Calculated properties

With r2SCAN+rVV10, we obtain for K3Y5Bi4Se2 (space group R-3m) a computed band gap of 0.00 eV.
Calculations on silver magnesium gallium sulfide (AgMg2GaS4) (space group I-42m) with r2SCANh yield a computed band gap of 3.30 eV.
Calculations on the Ho-Tm-Os-Al compound Ho5Tm3Os2Al2 (space group F-43m) with r2SCAN meta-GGA (remark: 4f levels left out) yield a computed band gap of 0.00 eV.
With r2SCAN+rVV10, we obtain for Sr2Ca2Be3(SO4)F12 (space group P-4) a computed band gap of 7.29 eV.
With HSE06 hybrid DFT, we obtain for strontium magnesium antimonide (Sr3Mg3Sb4) (space group I-43d) a computed band gap of 1.36 eV.
With r2SCAN meta-GGA, we obtain for Co2Pt5Cu2 (space group P-3m1) a computed band gap of 0.00 eV.
Calculations on (H3O)2(NO2)(NO3)3 (space group P1) with HSE06 hybrid DFT yield a computed band gap of 5.10 eV.
With r2SCANh, we obtain for Zn16TiSi15N32 (space group P1) a computed band gap of 4.64 eV.